Calculated properties

formula	space group	case	method	result
Cu2AuSn2	P3m1, No. 156	P = 3 GPa	hybrid DFT (HSE06)	density of electronic states g(E) within roughly 0.2 eV on either side of the Fermi level 0.307 states/eV per atom
CaScGe2	Amm2, No. 38	using the YScGe2 cell parameters	WC	density of electronic states g(E) within roughly 0.2 eV on either side of the Fermi level 0.623 states/eV per atom; average band velocity magnitude at E_F 3.528 10⁵ m/s